DFT results

hydroxyl-covered (-111) face of monoclinic-phase HfO2 with 2.3 singly coordinated and 2.3 bridging OH species per nm², reaction MoOCl4 → MoOCl3* + Cl*, supercell area of 1.31 nm² | r2SCAN+rVV10 (remark: this method missed its lab check on barriers; a higher saddle may lie on the way; a lower path may exist; includes a surface proton's move; other bonds change too; the adsorbed molecule has a nearly broken bond) | activation barrier (from the adsorbed state): 0.55 eV
clean (100)-oriented TiN surface, reaction [C5H4N]* + Mo(CO)6 → [C5H4N]Mo(CO)5* + CO at a full inhibitor layer of pyridine (bound by pyridine → C5H4N* + ½ H2; 4.5 per nm²), less one molecule per cell,, supercell area of 1.78 nm² | r2SCAN+rVV10 (remark: not checked against measurements; from a constrained structure, not a true saddle; its electronic state is in doubt) | activation barrier (from the adsorbed state): 4.05 eV